First-principles data

Compound  System  Method  Remark  Result
H2 adsorbed on Ru(0001) precovered with 2.5 chd per nm²  1.59 nm² cell, chd: 1,3-cyclohexadiene  rev-vdW-DF2  an adsorbed state may be short-lived  shortest bond from adsorbate H to surface Ru 1.71 Å; H-H bond length within the adsorbate 0.95 Å
H2 adsorbed on bare RuAl(110)  coverage 1.00 per nm², intact  r2SCAN+rVV10  partly dissociated, with a bond stretched by over 18%  shortest bond from adsorbate H to surface Ru 1.69 Å; largest change in H-H bond length on adsorption 0.226 Å